Crystal & Symmetry & Functional & Remark & Result & observed \\
\hline
Zr6CoGe2 & P-62m, #189 & r2SCAN & - & resistivity × MFP, worst axis 21.4 ×10⁻¹⁶ Ω m²; transport spin polarization 0.0 % & - \\
Ag3Sn & Cmcm, #63 & r2SCAN & - & formation energy per atom 0.02 eV/atom & Ag3Sn (Pmmn): formation enthalpy -16.8 kJ/mol (298 K) \\
TaMnFeAl & F-43m, #216 & r2SCAN & - & reflectance at 450 nm 48 %; reflectance at 550 nm 47 %; reflectance at 633 nm 52 %; reflectance at 650 nm 51 % & - \\
Ca2Pd4AgGa3 & P-4m2, #115 & r2SCAN & - & shear modulus of elasticity 22.0 GPa; E-modulus 61.3 GPa; Poisson ratio 0.39; calculated density 7.21 g cm⁻³; inverse volume compressibility 92.8 GPa; universal elastic anisotropy (AU) 0.87 & - \\
Sc5Sb3 & Pnma, #62 & r2SCAN & - & D(EF) with spin-orbit interaction 0.79 per eV per atom & - \\
WMoRh2 & I4/mmm, #139 & r2SCAN & metallic, and in good metals electrons carry most of the heat & electronic contribution to the thermal conductivity at 300 K (Wiedemann–Franz law) 100 W/mK; B/G 1.89; P-wave velocity VP 6.12 km s⁻¹; transverse acoustic velocity 3.41 km s⁻¹; average speed of sound 3.80 km s⁻¹; Debye temperature θD 463 K; minimum lattice contribution to the thermal conductivity 1.2 W/mK & - \\
C16H24N6O8 & P-1, #2 & r²SCAN+rVV10 & - & N 2p electron count per atom (filled states) 3.5; barycentre of the filled part of the N 2p band referenced to the valence band edge Ev -5.34 eV & - \\
Sr2MnWO6 & P21/c & r²SCAN+U & - & modulus of the manganese nuclear quadrupole coupling e²Qq/h 3.70 MHz; highest-frequency Mn NQR line 1.09 MHz; main component Vzz of the EFG tensor at W 1.74 ×10²¹ V/m²; W-site field-gradient asymmetry parameter 0.60 & - \\
Y3FeO6 & Cmc21, #36 & r²SCAN+U & - & valence band effective density of states Nv at 300 K 3e+20 cm^-3; energy offset ΔE to the next same-spin valence band 0.00 eV; depth of the opposite-spin valence-band top below the VBM 0.21 eV & - \\
BaAgScF6 & P-31c, #163 & HSE06 & - & theoretical energy band gap 5.23 eV & - \\
CaBi3O6 & R-3, #148 & r2SCAN & - & perceptual lightness L* 47; redness (a*) -1; CIELAB b* 2; C* value in CIELAB color space 2 & - \\
C14H18Cl2N2O2 & P-1, #2 & r²SCAN+rVV10 & - & compression modulus 17 GPa & - \\
Sr2CrN3 & Cmcm, #63 & r2SCAN & - & average volume of strontium atoms by Bader partitioning 18.2 Å^3; average volume of chromium atoms by Bader partitioning 8.3 Å^3; average volume of nitrogen atoms by Bader partitioning 17.6 Å^3 & - \\
Ba8PdIn2 & C2/m, #12 & r2SCAN & - & Ba 5p electron count per atom (filled states) 6.0; mean energy of the filled barium 5p states measured from the Fermi level -14.46 eV; Pd 4d electron count per atom (filled states) 9.7; mean energy of the filled palladium 4d states measured from the Fermi level -2.50 eV; In 5s electron count per atom (filled states) 1.7; mean energy of the filled indium 5s states measured from the Fermi level -4.85 eV & - \\
EuCo2Si2 & I4/mmm, #139 & r2SCAN & - & Si 3p electron count per atom (filled states) 2.8; mean energy of the filled silicon 3p states measured from the Fermi level -3.43 eV & - \\
NiTe4O12 & P1, #1 & r²SCAN+U & - & μ_0M_s 0.11 T & - \\